CaRhSi2 [#63] by r²SCAN -> electrons per atom (filled shells, Rh 4d) 8.5, band centre from the Fermi level (filled shells, Rh 4d) -3.26 eV, electrons per atom (filled shells, Si 3p) 3.0, band centre from the Fermi level (filled shells, Si 3p) -3.46 eV
LaVO4 [#88] by r²SCAN -> electrons per atom (filled shells, O 2p) 4.7, band centre from the valence band top (filled shells, O 2p) -1.98 eV
CaCu2GeSi [#107] by r²SCAN -> electrons per atom (filled shells, Cu 3d) 9.7, band centre from the Fermi level (filled shells, Cu 3d) -3.48 eV, electrons per atom (filled shells, Ge 4s) 1.5, band centre from the Fermi level (filled shells, Ge 4s) -8.90 eV, electrons per atom (filled shells, Ge 4p) 3.6, band centre from the Fermi level (filled shells, Ge 4p) -3.04 eV
LuBiO3 [R-3] by r²SCAN -> electrons per atom (filled shells, Lu 5d) 1.2, band centre from the valence band top (filled shells, Lu 5d) -3.11 eV, electrons per atom (filled shells, Lu 4f) 14, band centre from the valence band top (filled shells, Lu 4f) -2.33 eV, electrons per atom (filled shells, Bi 6s) 1.7, band centre from the valence band top (filled shells, Bi 6s) -8.28 eV
Cr3B7O13I [#219] by r2SCAN+U -> electrons per atom (filled shells, Cr 3d) 4.4, band centre from the valence band top (filled shells, Cr 3d) -2.01 eV, electrons per atom (filled shells, B 2p) 1.1, band centre from the valence band top (filled shells, B 2p) -8.50 eV, electrons per atom (filled shells, O 2p) 4.9, band centre from the valence band top (filled shells, O 2p) -6.36 eV
K2Ca4USi4O16 [#2] by r²SCAN -> electrons per atom (filled shells, K 3p) 6.0, band centre from the valence band top (filled shells, K 3p) -12.11 eV, electrons per atom (filled shells, U 6d) 1.7, band centre from the valence band top (filled shells, U 6d) -3.45 eV, electrons per atom (filled shells, U 5f) 2.5, band centre from the valence band top (filled shells, U 5f) -1.96 eV
Ba3Y2WO9 [#164] by r²SCAN -> electrons per atom (filled shells, O 2p) 5.1, band centre from the valence band top (filled shells, O 2p) -1.84 eV
Y4PtAg3 [P4/mmm] by r²SCAN -> electrons per atom (filled shells, Y 4d) 2.1, band centre from the Fermi level (filled shells, Y 4d) -2.16 eV, electrons per atom (filled shells, Pt 5d) 9.0, band centre from the Fermi level (filled shells, Pt 5d) -3.42 eV, electrons per atom (filled shells, Ag 4d) 9.7, band centre from the Fermi level (filled shells, Ag 4d) -5.24 eV